r2SCAN+rVV10 gives initially clean bixbyite Y2O3(111) after adsorption of 6.2 HCl/nm² (1.94 nm² slab cell) (remark: a rebuilt layer, which a real surface needn't reach; from a provisional projection) a mean ICOHP of the intact O–Y back bonds before modification, for surface O bonded to 1 H of the added atoms of -4.45 eV and a mean ICOHP of remaining oxygen–yttrium back bonds after the modification at surface O attached to 1 added H of -2.86 eV.